{"formula": "BaCaMg", "sg": "I4mm, No. 107", "case": "Mg-site Ag (Ag(Mg)), 1-in-9 replacement", "xc": "r²SCAN", "lattice parameter a [Å]": 4.149, "unit cell dimension c [Å]": 14.50, "mean dopant-site bond length (CN = 12) [Å]": 3.733, "lattice volume change on a per-atom basis [%]": -1.470}
{"formula": "Ga2AlAs3", "sg": "P31m, No. 157", "xc": "r²SCAN", "lattice parameter a [Å]": 6.927, "unit cell dimension c [Å]": 6.585}
{"formula": "NiS6F2", "sg": "C2/m, No. 12", "case": "F-site O (O(F)), 1-in-8 replacement", "xc": "r2SCAN+rVV10", "lattice parameter a [Å]": 7.779, "unit cell dimension b [Å]": 11.18, "unit cell dimension c [Å]": 4.049, "⟨dNN⟩ at the dopant site [Å]": 1.688, "lattice volume change on a per-atom basis [%]": -0.315}
{"formula": "Y5IrZn4", "sg": "P4/mmm, No. 123", "xc": "r²SCAN", "lattice parameter a [Å]": 3.530, "unit cell dimension c [Å]": 17.71}